We ran DFT (r2SCAN) on Li3BaHoO4 (space group C2/m) and found that its density is 5.88 g/cm³ and its energy above competing phases is 52 meV/atom.

We ran r2SCAN+U on Fe9F31 (space group Amm2) and found that its density is 3.24 g/cm³ and its energy above competing phases is 7 meV/atom.

We ran DFT (r2SCAN) on CsCd4Fe5S12 (space group P1) and found that its density is 3.92 g/cm³, its energy above competing phases is 64 meV/atom and its cohesive energy is 3.58 eV/atom.

We ran DFT (r2SCAN) on GaHfN2 (space group P2/m) and found that its density is 7.54 g/cm³, its energy above competing phases is 380 meV/atom and its cohesive energy is 5.63 eV/atom.

We ran r2SCAN+rVV10 on Zn2TeS (space group P3) and found that its density is 5.07 g/cm³, its energy above competing phases is 55 meV/atom and its cohesive energy is 2.94 eV/atom.

When Ba3MgMn6Cu2As6Te2 (space group P3m1) is calculated with DFT (r2SCAN), the density is 5.48 g/cm³, the energy above competing phases is 133 meV/atom and the cohesive energy is 3.61 eV/atom.

We ran DFT (r2SCAN) on SrY2ZnO5 (space group Pnma) and found that its density is 5.09 g/cm³, its energy above competing phases is 93 meV/atom and its cohesive energy is 5.95 eV/atom.

When ScSiBi4 (space group P-3) is calculated with r2SCAN+rVV10, the density is 8.33 g/cm³, the energy above competing phases is 127 meV/atom, the cohesive energy is 3.37 eV/atom and the states at Fermi level is 0.31 per eV per atom.

When Mn2WO5 (space group P-1) is calculated with r2SCAN+U, the density is 5.95 g/cm³.

We ran DFT (r2SCAN) on ScW2Ge (space group C2/m) and found that its density is 11.39 g/cm³, its energy above competing phases is 70 meV/atom, its cohesive energy is 6.34 eV/atom and its states at Fermi level is 0.46 per eV per atom.

We ran DFT (r2SCAN) on Ca2TiGeO6 (space group P21/c) and found that its density is 4.58 g/cm³, its energy above competing phases is 11 meV/atom and its cohesive energy is 5.94 eV/atom.

We ran DFT (r2SCAN) on Sr2RuIO6 (space group P-1) and found that its density is 5.19 g/cm³, its energy above competing phases is 36 meV/atom, its cohesive energy is 4.67 eV/atom and its states at Fermi level is 0.10 per eV per atom.

When MgZnO2 (space group Pmc21) is calculated with DFT (r2SCAN), the density is 4.28 g/cm³, the energy above competing phases is 51 meV/atom and the cohesive energy is 4.47 eV/atom.

We ran DFT (PBEsol) on Co6PdPt (space group Fm-3m) and found that its density is 11.63 g/cm³, its energy above competing phases is 57 meV/atom and its states at Fermi level is 1.29 per eV per atom.

We ran r2SCAN+U on CoSbO4 (space group P2/c) and found that its density is 6.76 g/cm³ and its energy above competing phases is 59 meV/atom.

When K7Ti7SbTe13 (space group P1) is calculated with DFT (r2SCAN), the density is 4.66 g/cm³, the energy above competing phases is 42 meV/atom and the cohesive energy is 3.52 eV/atom.